Calculated properties

- CdHgSSe (space group Pmm2), ε_biax = +3.6% in the (001) plane: r²SCAN a 4.428 Å, lattice constant b 4.434 Å, c lattice constant 5.672 Å, density ρ 6.322 g/cm³, mean distance to the closest neighbouring atom 2.606 Å, shortest S–neighbor distance in the first coordination shell 2.577 Å